Formula  System  Theory  Remark  Result
Si-N bond breaking in silicon nitride (modeled by the cluster Si(NH2)2(OH)-N(SiH3)2) by an aqueous etchant of HF plus HCl  3 additional explicit water molecules, 1 M preassociated etchant, associative pathway  r2SCAN-D4/SMD//B3LYP-D4  this method missed its lab check  ΔG for forming the fourth intermediate, an adduct, from the isolated reactants at 25 °C -74.2 kJ/mol; free energy ΔG at 25 °C of transition state 5 (transfer of hydrogen) relative to the free reactants -48.7 kJ/mol; free-energy difference at 25 °C (fifth intermediate, an adduct, minus separated reactants) -97.5 kJ/mol; free-energy change at 25 °C on going from the separated reactants to the sixth transition state (cleavage of the Si-N bond) -81.8 kJ/mol; product-complex free energy at 25 °C, referenced to the free reactants -138.9 kJ/mol
H3PO4-assisted attack of water on SiF3-OHf(OH)3 (a cluster representing hafnium silicate) that breaks the Si–O bond in aqueous solution  plus 3 explicit H2O, etchant conc. 1 M, proceeding associatively  ωB97M-V/C-PCM//B3LYP-D4  this method missed its lab check; includes the metal's uptake of water; the metal may hold too few waters; forms with a further bridge, which can be much lower, were left out  ΔG for forming the fourth intermediate, an adduct, from the isolated reactants at 25 °C -25.2 kJ/mol; ΔG of TS5 (Si–O cleavage) vs. separated reactants at 25 °C -35.8 kJ/mol; product-complex free energy at 25 °C, referenced to the free reactants -50.5 kJ/mol
cleavage by aqueous HF of the Ge–N bond in a GeF3-NHGe(OH)3 cluster modeling the oxidized surface of germanium nitride  plus 3 explicit H2O, etchant conc. 1 M, proceeding associatively  PBE0-D3(BJ)/SMD//B3LYP-D4  this method missed its lab check  ΔG for forming the fourth intermediate, an adduct, from the isolated reactants at 25 °C -59.1 kJ/mol; ΔG of TS5 (Ge–N cleavage) vs. separated reactants at 25 °C -17.0 kJ/mol; product-complex free energy at 25 °C, referenced to the free reactants -65.1 kJ/mol
the aqueous cleavage of the Si-N bond of Si(NH2)2-NH in the ring Si(NH2)2NH(SiH2NH) (a cluster model of silicon nitride) by water (helped by H3PO4)  3 further explicit waters, etchant at 1 mol/L, associative path  LC-ωPBE-D3(BJ)/SMD//B3LYP-D4  this method missed its lab check  ΔG for forming the fourth intermediate, an adduct, from the isolated reactants at 25 °C -82.5 kJ/mol; Gibbs free energy of intermediate 6 (adduct) relative to the separated reactants at 25 °C -92.7 kJ/mol; free-energy change at 25 °C on going from the separated reactants to the sixth transition state (cleavage of the Si-N bond) -87.1 kJ/mol
aqueous-phase acidic hydrolysis of the silicon–nitrogen bond by H3O⁺ in silicon nitride modeled as the Si(NH2)2(OH)-NHSiH3 cluster  plus 6 explicit H2O, etchant conc. 1 M, proceeding associatively  ωB97M-V/SMD//B3LYP-D4  this method missed its lab check  ΔG for forming the fourth intermediate, an adduct, from the isolated reactants at 25 °C -18.9 kJ/mol; free energy ΔG at 25 °C of transition state 5 (transfer of hydrogen) relative to the free reactants -3.2 kJ/mol; free-energy difference at 25 °C (fifth intermediate, an adduct, minus separated reactants) -22.8 kJ/mol; free-energy change at 25 °C on going from the separated reactants to the sixth transition state (cleavage of the Si-N bond) -9.5 kJ/mol; product-complex free energy at 25 °C, referenced to the free reactants -106.1 kJ/mol